DFT results

r2SCAN run on substitutional Co on Si sites at the (101) twin boundary of C54-TiSi2, one solute atom per 0.80 nm², substituted for Si lying 2.0 Å from the boundary plane, a and c taken as the shortest and longest axes (remark: not checked against measurements) finished: energy change on moving the solute from a substitutional site in bulk TiSi2 to the segregation site = -0.69 eV